Within r2SCAN+rVV10, monoclinic Mg2CdBi2 in P2/m is found to have a net spin moment of 0.00 μB/atom. cubic Nb6WBi in Pm-3 was studied in DFT (r2SCAN), where its net spin moment equals 0.00 μB/atom. monoclinic ScGaHfO5 in Cc was studied in DFT (r2SCAN), where its net spin moment equals 0.00 μB/atom. monoclinic InTiO3 in P21/c was studied in r2SCAN+U, where its net spin moment equals 0.00 μB/atom. monoclinic Li3YMn2Zr2N6 in Cm was studied in DFT (r2SCAN), where its net spin moment equals 0.00 μB/atom. Within r2SCAN+rVV10, orthorhombic ZnSnSiO5 in Pnma is found to have a net spin moment of 0.00 μB/atom. Fe2P-type ZrO2 was studied in DFT (r2SCAN), where its net spin moment equals 0.00 μB/atom. Within r2SCAN+rVV10, tetragonal Au2SbI in I41/amd is found to have a net spin moment of 0.00 μB/atom. Within DFT (r2SCAN), GaAl4N5 in I-4 is found to have a net spin moment of 0.00 μB/atom. orthorhombic Lu4O5 in I212121 was studied in DFT (r2SCAN), where its net spin moment equals 0.00 μB/atom. orthorhombic TiTa7Fe4Ir6Sn8 in Pmm2 was studied in DFT (r2SCAN), where its net spin moment equals 0.00 μB/atom. orthorhombic InZr3N5 in Cmcm was studied in r2SCAN+rVV10, where its net spin moment equals 0.00 μB/atom. orthorhombic BaSrTiF6 in Pbcn was studied in r2SCAN+U (remark: the magnetic order is undecided), where its net spin moment equals 0.22 μB/atom. Within r2SCAN+U, monoclinic NiAl2O3(O2) in P21/c is found to have a net spin moment of 0.00 μB/atom. Within DFT (r2SCAN), Cs2Au2CdBi2 in C2/m is found to have a net spin moment of 0.00 μB/atom. Within r2SCAN+rVV10, tetragonal CoNi2P in P4/nmm is found to have a net spin moment of 0.00 μB/atom.